DFT results

Within DFT (PBEsol), SnPbGe2Se4 (P4/mmm) is found to have a density of 6.599 g/cm3, an average nearest-neighbor distance of 2.914 Å, a unit cell dimension a of 5.829 Å, a cell parameter along the c axis of 5.828 Å, an average distance between Pb and its 6 nearest neighbours of 2.914 Å and an average distance between Ge and its 6 nearest neighbours of 2.914 Å.

Within DFT (PBEsol), In4Al3GaP4As4 (P1) is found to have a density of 4.470 g/cm3, an average nearest-neighbor distance of 2.445 Å, a unit cell dimension a of 7.068 Å, a lattice constant b of 7.069 Å, a cell parameter along the c axis of 8.155 Å and an average distance between Ga and its 4 nearest neighbours of 2.429 Å.

B2Nb2S7O (Cm, no. 8) was studied in DFT (PBEsol), where its density equals 3.827 g/cm3, its average nearest-neighbor distance equals 1.903 Å, its unit cell dimension a equals 9.958 Å, its lattice constant b equals 7.720 Å, its cell parameter along the c axis equals 6.652 Å and its conventional unit cell angle β equals 130.5 degrees.

In4PAs3 (Pmm2) was studied in DFT (PBEsol), where its density equals 5.390 g/cm3, its average nearest-neighbor distance equals 2.595 Å, its unit cell dimension a equals 4.270 Å, its lattice constant b equals 8.555 Å, its cell parameter along the c axis equals 6.030 Å and its average distance between As and its 4 nearest neighbours equals 2.632 Å.

Within DFT (PBEsol), CsKNaAlH6 (F-43m) is found to have a density of 2.677 g/cm3, an average nearest-neighbor distance of 2.072 Å, a unit cell dimension a of 8.271 Å, an average distance between Cs and its 12 nearest neighbours of 2.938 Å and an average distance between K and its 12 nearest neighbours of 2.938 Å.

Within DFT (PBEsol), VSn2MoO8 (Imm2, no. 44) is found to have a density of 6.229 g/cm3, an average nearest-neighbor distance of 1.988 Å, a unit cell dimension a of 6.556 Å, a lattice constant b of 6.601 Å, a cell parameter along the c axis of 6.312 Å and an average distance between V and its 6 nearest neighbours of 1.976 Å.

Within DFT (PBEsol), Al3InN4 (P-43m, no. 215) is found to have a density of 4.496 g/cm3, an average nearest-neighbor distance of 1.942 Å, a unit cell dimension a of 4.531 Å, an average distance between In and its 4 nearest neighbours of 2.109 Å and an average distance between Al and its 4 nearest neighbours of 1.918 Å.

NiAlO3 (R-3, no. 148) was studied in DFT (PBEsol), where its density equals 5.061 g/cm3, its average nearest-neighbor distance equals 1.876 Å, its unit cell dimension a equals 4.836 Å, its cell parameter along the c axis equals 12.99 Å and its average distance between Ni and its 6 nearest neighbours equals 1.946 Å.

PtLi2H2 (I4/mmm, no. 139) was studied in DFT (PBEsol), where its density equals 7.193 g/cm3, its average nearest-neighbor distance equals 1.785 Å and its nearest-neighbor distance averaged over Li atoms equals 1.978 Å.

Cs2PtCl3F3 (Fmm2, no. 42) was studied in r2SCAN meta-GGA, where its density equals 4.393 g/cm3, its average nearest-neighbor distance equals 2.398 Å, its lattice constant b equals 10.36 Å, its cell parameter along the c axis equals 9.881 Å, its nearest-neighbor distance averaged over F atoms equals 1.967 Å and its nearest-neighbor distance averaged over Cl atoms equals 2.310 Å.

Within r2SCAN meta-GGA, Sn4S5Te2Se (Cm, no. 8) is found to have a density of 4.987 g/cm3, an average nearest-neighbor distance of 2.656 Å, a unit cell dimension a of 13.29 Å, a lattice constant b of 7.632 Å, a cell parameter along the c axis of 7.843 Å and a conventional unit cell angle β of 125.8 degrees.

Within DFT (PBEsol), ZnCd3S4 (P-43m, no. 215) is found to have a density of 4.735 g/cm3, an average nearest-neighbor distance of 2.408 Å, a unit cell dimension a of 5.710 Å, an average distance between Cd and its 4 nearest neighbours of 2.520 Å and an average distance between Zn and its 4 nearest neighbours of 2.340 Å.

Within DFT (PBEsol), NiIr2Si6 (Immm, no. 71) is found to have a density of 7.763 g/cm3, an average nearest-neighbor distance of 2.375 Å, a unit cell dimension a of 3.934 Å, a lattice constant b of 5.608 Å, a cell parameter along the c axis of 11.86 Å and an average distance between Ir and its 8 nearest neighbours of 2.452 Å.

CaSnTa2O7 (Imma) was studied in DFT (PBEsol), where its density equals 7.232 g/cm3, its average nearest-neighbor distance equals 2.059 Å, its unit cell dimension a equals 7.399 Å, its lattice constant b equals 7.467 Å, its cell parameter along the c axis equals 10.52 Å and its average distance between Ca and its 2 nearest neighbours equals 2.246 Å.

LiAgMgC2O6 (P1) was studied in DFT (PBEsol), where its density equals 3.814 g/cm3, its average nearest-neighbor distance equals 1.519 Å, its average distance between Ag and its 3 nearest neighbours equals 2.304 Å and its average distance between Li and its 3 nearest neighbours equals 2.000 Å.

Si8Ge7C (F-43m, no. 216) was studied in DFT (PBEsol), where its density equals 3.947 g/cm3, its average nearest-neighbor distance equals 2.254 Å, its unit cell dimension a equals 10.78 Å, its average distance between C and its 4 nearest neighbours equals 2.067 Å and its average distance between Ge and its 4 nearest neighbours equals 2.379 Å.

Zr2SnGeO8 (I-42m, no. 121) was studied in DFT (PBE), where its density equals 6.164 g/cm3, its average nearest-neighbor distance equals 1.965 Å, its unit cell dimension a equals 5.050 Å, its cell parameter along the c axis equals 10.60 Å, its average distance between Zr and its 4 nearest neighbours equals 2.059 Å and its average distance between Sn and its 4 nearest neighbours equals 2.201 Å.

Within DFT (PBE), K2TaBiO6 (Fm-3m, no. 225) is found to have a density of 6.671 g/cm3, an average nearest-neighbor distance of 2.195 Å, a unit cell dimension a of 8.251 Å, an average distance between Ta and its 6 nearest neighbours of 1.998 Å and an average distance between Bi and its 6 nearest neighbours of 2.127 Å.

Pd2SiGe (Pmc21, no. 26) was studied in DFT (PBEsol), where its density equals 8.569 g/cm3, its average nearest-neighbor distance equals 2.452 Å, its unit cell dimension a equals 3.518 Å, its lattice constant b equals 6.146 Å, its cell parameter along the c axis equals 5.621 Å and its average distance between Si and its 8 nearest neighbours equals 2.610 Å.

Within DFT (PBE), MgCd2ZnS3O (Pm, no. 6) is found to have a density of 4.044 g/cm3, an average nearest-neighbor distance of 2.252 Å, a unit cell dimension a of 6.452 Å, a lattice constant b of 3.956 Å, a cell parameter along the c axis of 6.864 Å and a conventional unit cell angle β of 90.35 degrees.

Within DFT (PBEsol), Sr4HfNb3O12 (P-1) is found to have a density of 6.377 g/cm3, an average nearest-neighbor distance of 2.128 Å, a unit cell dimension a of 5.669 Å, a lattice constant b of 5.672 Å, a cell parameter along the c axis of 8.095 Å and an average distance between Hf and its 6 nearest neighbours of 2.060 Å.

Ba3Sn2RuO9 (P-3m1, no. 164) was studied in DFT (PBEsol), where its density equals 7.231 g/cm3, its average nearest-neighbor distance equals 2.199 Å, its unit cell dimension a equals 5.784 Å, its cell parameter along the c axis equals 7.090 Å, its average distance between Sn and its 6 nearest neighbours equals 2.063 Å and its average distance between Ru and its 6 nearest neighbours equals 2.011 Å.

Be2CdZnTe3Se (Cm) was studied in DFT (PBEsol), where its density equals 5.532 g/cm3, its average nearest-neighbor distance equals 2.408 Å, its unit cell dimension a equals 13.51 Å, its lattice constant b equals 4.109 Å, its cell parameter along the c axis equals 7.201 Å and its conventional unit cell angle β equals 99.00 degrees.

Al3Ga2Sb5 (C2) was studied in DFT (PBEsol), where its density equals 4.743 g/cm3, its average nearest-neighbor distance equals 2.655 Å, its unit cell dimension a equals 13.74 Å, its lattice constant b equals 6.147 Å, its cell parameter along the c axis equals 9.719 Å and its conventional unit cell angle β equals 135.0 degrees.